Within PBEsol on rescaled r2SCAN geometries, a free-standing 0.57 nm diameter [110] nanowire of TiN in Fm-3m (8 atoms per repeat, as Ti4N4) (remark: this method missed its lab check on elements' work functions; counted from a Fermi level inside its gap) is found to have a work function of 3.74 eV. In substituting for Zn at a mixed (a+c) threading dislocation in zinc oxide in P63mc, hexagonal (b = 1/3⟨11-23⟩, line direction [0001], slip plane (1-100), lowest-energy core found, one defect every 10.4 Å along the line) was studied in dielectric-dependent r2SCAN hybrid on r2SCAN geometries (remark: the same calculation in r2SCAN missed its lab check in Si; may not be converged with the cell's size), where its defect–dislocation interaction energy at defect charge q = +1, with attraction counted as positive equals 0.76 eV. Within r2SCAN + T-matrix and Boltzmann transport, a zinc atom occupying an indium lattice site in bixbyite indium oxide in Ia-3, cubic (1 × 10²⁰ cm⁻³ defects in the -1 charge state on C2 indium sites, excluding phonon scattering by free carriers) (remark: this method missed its lab check on dopants that give free carriers; the defect's scattering is probably a little low) is found to have a lattice thermal conductivity (LTC) at T = 200 K of 21.7 W/(m·K), a lattice thermal conductivity (LTC) at T = 400 K of 9.37 W/(m·K) and a lattice thermal conductivity (LTC) at T = 600 K of 6.22 W/(m·K). Within ωB97M-V//ωB97X-D3(BJ), Cl loss from ZrClBr2⁺ to give ZrBr2⁺ in the gas phase (remark: not checked against measurements) is found to have a dissociation energy (T = 0 K) of 4.59 eV. Sb on Si's site next to interstitial C in diamond cubic Si in Fd-3m (charge 0, spin 1/2, about Cs symmetry) was studied in PBEsol on HSE06 geometries, where its total spin-up minus spin-down population of the C atoms equals 0.01 electrons, its total spin-up minus spin-down population of the Sb atoms equals 0.04 electrons and its total spin-up minus spin-down population of the Si atoms equals 0.96 electrons. Within harmonic transition-state theory on rev-vdW-DF2, the reaction CH3CHCHC* → CH3CCHC* + H* on Al-terminated θ-CuAl2(001) (remark: this method missed its lab check on barriers; the surface itself rearranges) is found to have a log10 of the reverse rate constant in s⁻¹ at 300 °C, per site at unit coverages of 6.0. Within GGA-PBEsol, Sn_Al at the Σ5 (310)[001] STGB of CsCl-type RuAl (one solute per 0.84 nm² of boundary area) (remark: not checked against measurements) is found to have a Rice-Wang change in work of separation per solute atom, solute at its most stable site on either fracture surface (negative if embrittling) of -0.94 eV. Within r2SCAN on r2SCAN+rVV10 geometries, a Cl atom (bonded to Ti and Si of the surface) of reacted Si2Cl6 (split into Cl2Si2 (on Si and Ti), 3 × Cl (on Ti) and Cl (on Si and Ti)) on clean C54 TiSi2(001) surface (adsorbate coverage of 0.64 per nm²) (remark: the thin slab distorts; the surface is metastable, as it has a lower form; other products may be lower) is found to have a ground-state Bader charge of Cl of -0.66 e, a Q_Bader of Cl (final state, incl. core-hole charge) of -0.07 e and a screening electrons gained by the adsorbate with the core hole (Bader count, which overstates charge transfer) of 0.56. Within r2SCAN+rVV10, antipolar orthorhombic (Pbca) HfO2 with Ba on 3.12% of the cation sites and compensating vacancies on 1.56% of the O sites (clamped to the polar phase's (111) plane at +3% biaxial strain, in its own lowest orientation, one quasi-random Hf31BaO63 cell) is found to have a cell volume normalized per cation site of 34.59 Å^3 and a (σ_xx + σ_yy)/2 with z along the plane normal, tensile positive of 10.4 GPa. Within rev-vdW-DF2, the decomposition of the NO adsorbate to N and O adatoms on mixed Al/Co-terminated CoAl(110) (remark: this method missed its lab check) is found to have a forward barrier E_a,fwd, referenced to the adsorbed reactant of 0.33 eV. gaseous SiH(SiH3)2⁺ (singlet, cation of: hydridobis(silyl)silicon) was studied in ωB97X-D3(BJ), where its Hirshfeld charge of the central Si atom equals 0.49 e, its Hirshfeld partial charge on the terminal hydrogen bound to the central silicon equals -0.01 e and its Hirshfeld charge on each silyl ligand equals 0.26 e. O-vacancy defect near the interface of an amorphous HfO2 film on amorphous In3GaZn2O8 (6.4 Å into the amorphous In3GaZn2O8 from interface 1, total charge +1, reaction: H in the O vacancy → the vacancy + H on a nearby anion) was studied in HISS + transition-state theory with a kT/h prefactor (remark: one path at one site in one model; not checked against measurements), where its common logarithm of the forward rate coefficient in s⁻¹, with zero-point correction, at 125 °C equals -3.9, its common logarithm of the forward rate coefficient in s⁻¹, with zero-point correction, at 400 °C equals 3.2, its log10 k_r (s⁻¹, ZPE-corrected, T = 125 °C) equals 5.5 and its log10 k_r (s⁻¹, ZPE-corrected, T = 400 °C) equals 8.8.